{"formula": "Ga4Al3P4As3", "sg": "No. 8", "xc": "r²SCAN", "cell length a [Å]": 17.10, "b-axis length [Å]": 3.925, "length of lattice vector c [Å]": 9.614}
{"formula": "hafnon (HfSiO4)", "case": "Al substitutional on Si (Al_Si), doped with 16.7% aluminum", "xc": "r²SCAN", "cell length a [Å]": 6.568, "length of lattice vector c [Å]": 6.017, "average bond length at the dopant site (4 nearest neighbors) [Å]": 1.722, "ΔV_atom/V_atom [%]": 1.217}